Calculated properties

- orthorhombic SrV₂O₅ (Pmmn, #59): r2SCAN meta-GGA E_f -2.9 eV/atom
- lacunar spinel GaNb₄Se₈: r2SCAN meta-GGA E_f -1.0 eV/atom
- rhombohedral Ca₂Ir₃O₈ (R3̄m, #166), non-spin-polarized: r2SCAN meta-GGA E_f -1.6 eV/atom
- tetragonal TmFe₂Si₂ (I4/mmm, #139): r2SCAN meta-GGA E_f -0.6 eV/atom
- A15 Mo₃Sn: r2SCAN meta-GGA E_f 0.1 eV/atom
- tetragonal AgInSiTe₄ (I4̄, #82): r2SCAN+rVV10 E_f -0.2 eV/atom
- monoclinic Ba₈Gd₄Cu₁₂O₂₇ (C2/m, #12): r2SCAN+U E_f -2.1 eV/atom
- ZnSnGeAsP (P1): HSE06 hybrid DFT E_f -0.1 eV/atom
- orthorhombic ordered Sr₀.₅Ca₀.₅TiO₃ (Cmcm, #63): HSE06 hybrid DFT E_f -3.3 eV/atom
- TiW3P4 (P-6m2): r2SCAN meta-GGA E_f -0.7 eV/atom
- AgGaTeSe (Cc): r2SCAN+rVV10 E_f -0.4 eV/atom
- orthorhombic Mn₆CoRu (Cmmm, #65): r2SCAN meta-GGA E_f -0.1 eV/atom
- hexagonal SrZnOS (P6₃mc, #186): r2SCAN meta-GGA E_f -2.1 eV/atom
- cubic W₃Fe₃C (Fd3̄m, #227): r2SCAN meta-GGA E_f 0.0 eV/atom
- Pr3Rh2Sn7 (Cmmm): r2SCAN meta-GGA E_f -0.7 eV/atom
- orthorhombic NaLiTe (Pnma, #62): r2SCAN meta-GGA E_f -1.2 eV/atom
- 2H delafossite CuAlO₂: r2SCAN+U E_f -2.4 eV/atom
- orthorhombic Ca₃SnF₂ (Pnma, #62): r2SCAN meta-GGA E_f -2.5 eV/atom
- rhombohedral Sc₃S₂ (R3̄m, #166): r2SCAN+rVV10 E_f -1.7 eV/atom
- rhombohedral Ir₃Au (R3̄m, #166): r2SCAN meta-GGA E_f 0.2 eV/atom
- tetragonal Ta₄MoC₄ (I4/m, #87): r2SCAN+rVV10 E_f -0.6 eV/atom
- tetragonal Y₄RuIn₃ (P4/mmm, #123): r2SCAN meta-GGA E_f -0.6 eV/atom
- hexagonal LaNbSi₃ (P6₃/mmc, #194): GGA-PBEsol E_f -0.7 eV/atom
- cubic NaHg₁₂ (Im3̄, #204): r2SCAN meta-GGA E_f -0.1 eV/atom